rev-vdW-DF2//r2SCAN+rVV10 predicts that the reaction 1/2 S2(g) → S(surface) on initially clean Nb(110) after adsorption of 1.1 S atoms per nm² (surface unit cell of 0.92 nm²) (remark: r2SCAN+rVV10 missed its lab check) has a cumulative average reaction energy up to this coverage, starting from zero of -4.15 eV.

rev-vdW-DF2 gives the reaction Ru(acac)2(CO)2* + O* → Ru(acac)(CO)2* + CH3C(O)2CHC(CH3)O* on Ru(0001) precovered with 5.0 O per nm² (1.59 nm² cell, acac: acetylacetonate) (remark: this method missed its lab check on clean surfaces' barriers; a lower path, on which other bonds change too, may exist; only an estimate, as no saddle converged) an E_act vs. separately adsorbed reactants of 1.26 eV.

r2SCAN+rVV10 predicts that wurtzite Al0.67Sc0.33N with C and O substituting for 4.17% and 4.17% of the anions, respectively (cell relaxed to zero stress, single Al32Sc16C2N44O2 SQS, lowest-energy polarization inversion path found with no imposed uniformity, 48 f.u.) (remark: not checked against measurements) has an activation barrier for ferroelectric switching of 66.5 meV per formula unit.

r²SCAN predicts that interstitial hydrogen in amorphous indium silicon oxide (In:Si = 5:1) (remark: a learned potential made the glass; not checked against measurements; the RPA puts such levels lower in energy; some of its traps are shallow in r2SCAN, and may ionise in a larger cell) has a SD of the (+1/-1) CTL over sites of 0.17 eV and a site-to-site standard deviation of the +1/-1 thermodynamic transition level, allowing any energy-lowering hop in each charge state of 0.21 eV.

r²SCAN predicts that an O atom (bonded to 1 Ga and 2 Zn at 1.82 to 2.02 Å) in amorphous Ga-Zn oxide (Ga:Zn = 1:2) (defect-free, quenched sample 3) (remark: such values missed their lab check; a learned potential made the glass) has an oxygen-17 quadrupolar coupling C_Q of -5.05 MHz and a quadrupolar asymmetry of 0.79.

HSE predicts that Fe on Ga's site next to Li on Ga's site in wurtzite GaN [P63mc] (charge +1, spin 3, about Cs symmetry, nucleus: N with 3 Ga at 1.95 to 1.96 Å and 1 Li at 2.20 Å, 3.85 Å from the atom with the most spin, mean of 2 alike) (remark: may be spin-contaminated) has a ¹⁴N isotropic hyperfine coupling constant of 4.12 MHz, a ¹⁴N anisotropic hyperfine constant b (A∥ = a + 2b) of 5.89 MHz, a quadrupolar coupling constant CQ for nitrogen-14 of 4.42 MHz, a η_EFG of 0.04, a spin-up minus spin-down electron count in the atom's Voronoi cell of 0.760 electrons and a l = 0 projected spin population in the atom's PAW sphere of 0.019 electrons.

r2SCAN ΔSCF on r2SCAN+rVV10 geometries predicts that an As atom (bonded to 3 H, and to In of the surface) of intact adsorbed AsH3 on clean (110) surface of InP (adsorbate coverage of 0.68 per nm²) (remark: not checked against measurements) has an EB(As 3d5/2) − EB(As 3d5/2 of As bonded to 3 H in gas-phase AsH3) of -0.77 eV, a ΔBE_initial(As 3d5/2) vs. As bonded to 3 H in AsH3(g) of 1.51 eV and a final-state effect on the As 3d5/2 core-electron binding energy shift from As bonded to 3 H in gaseous AsH3 of -2.28 eV.

PBEsol on r2SCAN geometries gives dissolved Ge in NbN [P-6m2] (rich limits set by the pure elements or spontaneous vacancies, ignoring other compounds) (remark: not checked against measurements) an equilibrium Ea for interstitial diffusion from the ground-state site, Nb-rich of 8.06 eV and an equilibrium Ea for interstitial diffusion from the ground-state site, N-rich of 10.09 eV.

r2SCAN+rVV10 predicts that polar orthorhombic Hf0.25Zr0.75O2 (space group 29) with cation-site Y at 12.5% and compensating O vacancies on 3.12% of the O sublattice (cell relaxed to zero stress, single Zr21Hf7Y4O62 SQS, lowest-energy polarization inversion path found with no imposed uniformity, 32 f.u.) (remark: not checked against measurements; a more distorted form of the stress-free polar phase is lower) has an activation barrier for ferroelectric switching of 9.5 meV per formula unit.

r²SCAN gives Pca2₁ HfO2 with 6.25% Al on cation sites and 3.12% H on anion sites (zero stress, one Hf30Al2O62H2 special quasirandom structure (SQS)) (remark: not checked against measurements) a one third of the trace of the optical dielectric tensor of 4.66.

HSE06 (relaxed in HSE06) predicts that an interstitial H2 molecule in 2:2:1 amorphous In-Ga-Zn oxide (ratio In:Ga:Zn) (average over sites adjacent to voids) (remark: a learned potential made the glass; not checked against measurements) has a smallest site-to-site hopping barrier of H2 (one hop, charge 0) of 0.62 eV.

r2SCAN-D4/SMD//B3LYP-D4 predicts that the aqueous cleavage of the Ti-O bond of Ti(OH)3-OTi(OH)3 (a cluster model of TiO2) by acid hydrolysis with H3O⁺ (1 further explicit water, etchant at 1 mol/L, hydrolysis) (remark: this method missed its lab check; the change with temperature is unreliable; the metal has fewer neighbors than in many solids, so may react far more easily than its film; the metal may hold too few waters; with so few waters the barrier may be far off; ωB97M-V's barriers on metals are below measured ones; forms with a further bridge, which can be much lower, were left out) has a log10 of the per-bond transition state theory rate in s⁻¹ at 80 °C in 1 M etchant of 4.0 and a log10 of the per-bond transition state theory rate in s⁻¹ at 160 °C in 1 M etchant of 5.4.

DD-PBE0 on HSE06 geometries gives the complex formed by Si on the Zr site and interstitial H (Si_Zr–H_i) in monoclinic zirconium oxide [P21/c] (charge 0, spin 1/2, about C1 symmetry, nucleus: Zr with 7 O at 2.04 to 2.27 Å, 3.37 Å from the atom with the most spin) (remark: this charge is never the stable one) a ⁹¹Zr nuclear quadrupole coupling constant (NQCC) of -15.5 MHz and a spin-up minus spin-down electron count in the atom's Voronoi cell of 0.008 electrons.

PBEsol on r2SCAN geometries gives Nb impurity in osmium (Os) [P63/mmc] (remark: the same calculation in r2SCAN missed its lab check on differences between solutes) an equilibrium vacancy-mechanism diffusion activation energy Q, measured from its lowest-energy site of 6.53 eV.

r2SCAN ΔSCF on r2SCAN+rVV10 geometries predicts that a C atom (in C12H14O3Y; bonded to 3 C and Y; C-C 1.41 to 1.50 Å, C-Y 2.69 Å) of the adsorbed product of the step O-Y(MeCp)2* + O3 → O-Y(MeCp)(MeCpO3)* (earlier: Y(MeCp)3 binds at O-H and loses MeCp as MeCpH) on α-cristobalite SiO2(101) surface with 4.9 single silanol groups per nm² (adsorbate coverage of 0.61 per nm²) (remark: not checked against measurements; the product may have lower forms) has a core-level C 1s binding-energy shift (relative to C bonded to 3 C and Y in gaseous Y(MeCp)3) of -0.19 eV, an initial-state part of the C 1s shift (relative to C bonded to 3 C and Y in gaseous Y(MeCp)3) of 0.25 eV and a final-state (screening) part of the C 1s shift (relative to C bonded to 3 C and Y in gaseous Y(MeCp)3) of -0.44 eV.

HSE06 ΔSCF on r2SCAN geometries predicts that the metal atom (of those within 4 Å) whose 1s level changes most at an O vacancy (charge +2) in amorphous In-Ga-Zn oxide (In:Ga:Zn = 4:2:3) (remark: not checked against measurements; a learned potential made the glass; without the cell's charged background, about 0.2 eV higher per unit of positive charge; some sites include a lasting rearrangement of the glass) has an In 3d XPS binding-energy shift from the element's average in the defect-free film (mean over 11 In-occupied sites) of 0.55 eV, a minimum In 3d core-level binding-energy shift over 11 In sites (relative to the In mean in the defect-free film) of -0.07 eV, a highest indium 3d binding-energy shift among the 11 sites occupied by indium, with that element's mean in the defect-free film taken as zero of 0.78 eV, an avg. ΔBE(In 3d) (4 sites bonded to 4 O, vs. mean In BE of the defect-free film) of 0.72 eV and an avg. ΔBE(In 3d) (7 sites bonded to 5 O, vs. mean In BE of the defect-free film) of 0.45 eV.

r2SCAN ΔSCF predicts that an O atom (neighbours Ga at 1.88 Å (which has 4 O), Zn at 2.09 Å (4 O), In at 2.21 Å (5 O), Ga at 2.23 Å (5 O); 2.1 Å from the defect) at an O vacancy (charge +2; the missing O was bonded to 1 In and 2 Ga; nearest metals In at 2.0 Å, Ga at 2.3 Å, Ga at 2.5 Å, Ga at 3.5 Å and Ga at 3.7 Å) in amorphous In-Ga-Zn oxide (In:Ga:Zn = 2:3:1) (remark: not checked against measurements; a learned potential made the glass; includes a lasting rearrangement of the glass; without the cell's charged background, about 0.2 eV higher per unit of positive charge) has an O 1s binding energy relative to the average for oxygen in the defect-free film of 1.21 eV.

r2SCAN+rVV10 predicts that a gain peak (mostly the antisymmetric N-C stretch of CH3 bonded to N) in the infrared difference spectrum (after less before, reacting groups only, field normal to the surface, 20 cm-1 line width) of the step SiMe3(NMe2) → SiMe3* + NMe2* on uncovered InAs(110) (1.6 nm² supercell) (remark: the product may have lower forms) has an ω_harm of 1190 cm⁻¹.

r2SCAN on HSE06 geometries gives La on Hf's site next to Y on Hf's site in HfSiO4 [I41/amd] (charge 0, spin 1, about C1 symmetry, nucleus: O with 1 Si at 1.65 Å and 1 Hf at 2.09 Å, with the most spin) (remark: the defect's images may have set the spin's place; in a test radical the isotropic part was over 25% off the all-electron value) a ¹⁷O hyperfine coupling (Axx + Ayy + Azz)/3 of -38.8 MHz and a uniaxial hyperfine constant b of the oxygen-17 nucleus (A∥ = a + 2b) of -40.7 MHz.

BEEF-vdW on rev-vdW-DF2 geometries predicts that an ordered monolayer of the thiol C6HF5S (R-SH → RS* + H*, R = pentafluorophenyl, H* on a surface anion) on bare rutile TiO2(110) (remark: this kind of calculation missed its lab check; sensitive to the slab's thickness; at one density or more, not every molecule is bonded to the surface; at one density or more, protons moved, so the layer isn't quite the equation's product) has a packing density with the lowest energy per molecule among 2.09, 2.61 and 3.49 of 2.09 molecules/nm².

r2SCAN+rVV10 predicts that the etch step (*N)SiF3 + HF(g) → *NH + SiF4(g) (HF breaking the last Si-N back bond, with a neighbouring group of the surface as the proton's relay; once the site has reacted with 2 HF) on β-Si3N4(0001) surface with 6.0 NH2 and 6.0 NH groups per nm² (surface unit cell of 1.50 nm²) has a length of the new N-H bond in the product (shorter of two) of 1.01 Å and a length of the new N-H bond in the product (longer of two) of 1.01 Å.

PW6B95-D3(BJ)//ωB97X-D3(BJ) predicts that the gas-phase reaction SiCl2(CH3)2 + HCl → SiCl3CH3 + CH4 has an enthalpy of reaction at 298 K of -89.2 kJ mol⁻¹.

PBEsol on rescaled r2SCAN geometries predicts that the interstitial C-C pair in cobalt metal (Co) [Fm-3m] (supercell of 108 sites, pair distance 3.72 Å, 1 shared host neighbour, each C with 6 neighbouring Co) (remark: not checked against measurements) has an Eb (positive if bound) of -0.197 eV.

r²SCAN gives Al on Hf's site next to N on O's site in HfZrO4 [Pc] (polar orthorhombic phase, Hf and Zr in alternate (001) planes, charge +1, at a 3-fold site of O, C1 symmetry, atom: the defect's N, with 1 O, 1 Al and 1 Zr as neighbours) an Einstein wavenumber ν̃_E in the stiffest direction with the remaining atoms held fixed of 682 cm⁻¹, an Einstein wavenumber along the intermediate principal axis (all other atoms fixed) of 601 cm⁻¹ and an Einstein wavenumber along the softest principal axis (all other atoms fixed) of 382 cm⁻¹.